Calculated properties

Q: What does r2SCAN+rVV10 give for a random alloy of Mg₀.₈₇₅Mn₀.₁₂₅Te (P6₃mc, no. 186)?
A: The mean magnitude of m_s(Mn) inside atomic spheres is 4.41 μ_B.